At the HSE06 ΔSCF on r²SCAN geometries level, a Zn atom (with a share of the trapped electrons; neighbours O at 1.84, 2.06 and 2.11 Å; nearest metal In at 2.43 Å; 3.86 Å from the defect) at an O vacancy holding one H (charge -1; as H on metal; the missing O was bonded to 3 In and 1 Ga; nearest metals Ga at 1.9 Å, In at 2.6 Å, In at 2.7 Å, In at 3.1 Å and Ga at 3.2 Å) in low-density a-InGaZnO$_4$ (ρ = 5.53 g/cm³) (remark: not checked against measurements; a learned potential made the glass; metals trap two of the electrons, and in HSE06 such forms are almost never as stable as charge +1; includes a lasting rearrangement of the glass; without the cell's charged background, about 0.2 eV higher per unit of positive charge) shows a ΔE$_B$(Zn 2p) with respect to the pristine-film Zn average of -0.21 eV.